Simulation summary

r²SCAN ΔSCF on r²SCAN+rVV10 geometries run on bare amorphous InGaZnO4, surface In atom (bonded to 4 O, and to F of the adsorbate; 1.0 Å below the adsorbate-free surface's top heavy atom) beside intact adsorbed XeF2, coverage 0.86 per nm² (remark: its lab check passed, but had no case like this; one small patch, and a learned potential made the glass; at best metastable, as a reacted form is lower) finished: XPS chemical shift of In 3d5/2 from the substrate component = -0.26 eV, In 3d5/2 BE shift from the substrate line (initial-state part only) = -0.41 eV, In 3d5/2 core-level shift from the substrate line (final-state part only) = 0.15 eV